At the r2SCAN level, In at the Σ7 (21-30)[0001] symmetric tilt grain boundary in hcp Ru (substituting on the most compressed Ru site, one solute atom per 0.61 nm²) (remark: this method missed its lab check) shows a solute segregation energy, referenced to a substitutional site in bulk Ru (negative values favour segregation) of -0.38 eV.

At the PBEsol level, Mo at the Ru(0001)/Ta-terminated WC-type TaN(0001) coincidence interface (areal solute density 1/1.01 nm⁻², commensurate 16:13 surface cells, θ = 13.9°, ε(TaN) = 2.2%, 2.2%) (remark: not checked against measurements; an idealized interface, with no sites tried inside the TaN) shows a ΔE_seg for the most stable segregation site, bulk Ru substitutional reference (negative = attractive) of -0.12 eV.

According to r²SCAN+rVV10, W at the coincidence interface between Ru(0001) and bilayer graphene (substituting on the most compressed Ru site, one solute atom per 0.82 nm², matched at 13:16 surface cells, rotated by 13.9°, graphene strained by -1% and -1%) (remark: not checked against measurements; an idealized interface, with no sites tried inside the graphene) has a solute segregation energy, referenced to a substitutional site in bulk Ru (negative values favour segregation) of 0.10 eV.

At the RPBE level, Ti at the coincidence interface of Ru(0001) with Ti-terminated TiN(111) (areal solute density 1/1.01 nm⁻², commensurate 16:13 surface cells, θ = 13.9°, ε(TiN) = 0.3%, 0.3%) (remark: not checked against measurements; an idealized interface, with no sites tried inside the TiN) shows a ΔE_seg for the most stable segregation site, bulk Ru substitutional reference (negative = attractive) of -0.18 eV.

According to PBEsol, interfacial P at coincident Ru(0001)/3C-SiC(111) (Si-terminated) (areal solute density 1/0.76 nm⁻², commensurate 4:3 surface cells, θ = 30°, ε(SiC) = 1.4%, 1.4%) (remark: not checked against measurements; an idealized interface, with no sites tried inside the SiC) has a ΔE_seg for the most stable segregation site, bulk Ru substitutional reference (negative = attractive) of -0.74 eV.

At the r2SCAN level, molybdenum at the (0001)/(0001) ruthenium–titanium coincidence interface (substituting on the most compressed Ru site, one solute atom per 1.01 nm², matched at 16:13 surface cells, rotated by 13.9°, Ti strained by 2.2% and 2.2%) (remark: not checked against measurements; an idealized interface, with no sites tried inside the Ti) shows a solute segregation energy, referenced to a substitutional site in bulk Ru (negative values favour segregation) of 0.01 eV.

According to PBEsol, Mn at the coincidence interface of Ru(0001) with O-terminated α-quartz SiO2(0001) (one solute atom per 0.82 nm², matched at 13:4 surface cells, rotated by 13.9°, SiO2 strained by -0.9% and -0.9%) (remark: not checked against measurements; an idealized interface, with no sites tried inside the SiO2) has a ΔE_seg for the most stable segregation site, bulk Ru substitutional reference (negative = attractive) of -0.68 eV.